formula, system, functional, remark, initial-state Ga 1s core-level shift (CLS) from the mean Ga binding energy in the defect-free film [eV], initial-state Ga 1s core-level shift (CLS) from the same atom's binding energy in the pristine structure [eV]
"In-Ga-Zn oxide (amorphous, 1:3:2 metal atomic ratio)", "Ga atom (bonded to 3 O and 1 H; to 4 O without the defect; 1.74 Å from the defect) at an O vacancy holding one H (charge +1; as H on metal; the missing O was bonded to 3 Ga; nearest metals Ga at 1.8 Å, Ga at 1.8 Å, Ga at 3.3 Å, Ga at 3.4 Å and Ga at 3.4 Å)", DFT (r2SCAN), "not checked against measurements; a learned potential made the glass; without the cell's charged background, about 0.2 eV higher per unit of positive charge; with the core hole its sign may differ", 0.73, 0.47
Ga₂O₃ in the amorphous phase, "Ga atom (bonded to 6 O; 2.61 Å from the defect) at interstitial H (charge -1; as a hydroxyl; nearest metals Ga at 2.4 Å, Ga at 2.6 Å, Ga at 2.8 Å, Ga at 2.8 Å and Ga at 2.9 Å)", DFT (r2SCAN), "not checked against measurements; a learned potential made the glass; metals trap two of the electrons; without the cell's charged background, about 0.2 eV higher per unit of positive charge; with the core hole its sign may differ", -0.32, 0.18
"In-Ga-Zn oxide (amorphous, 2:3:1 metal atomic ratio)", "Ga atom (bonded to 5 O; 3.80 Å from the defect) at an O vacancy holding one H (charge +1; as H on metal; the missing O was bonded to 1 In, 1 Ga and 1 Zn; nearest metals In at 1.7 Å, Zn at 2.1 Å, Ga at 2.4 Å, In at 3.2 Å and In at 3.4 Å)", DFT (r2SCAN), "not checked against measurements; a learned potential made the glass; includes a lasting rearrangement of the glass; without the cell's charged background, about 0.2 eV higher per unit of positive charge; with the core hole its sign may differ", 0.20, -0.21
amorphous indium-gallium oxide (1:2 In:Ga), "Ga atom (bonded to 4 O; 3.11 Å from the defect) at interstitial H (charge +1; as a hydroxyl; nearest metals Ga at 2.4 Å, In at 2.6 Å, In at 2.7 Å, In at 2.9 Å and Ga at 3.1 Å)", DFT (r2SCAN), "not checked against measurements; a learned potential made the glass; without the cell's charged background, about 0.2 eV higher per unit of positive charge; with the core hole its sign may differ", -0.21, -0.03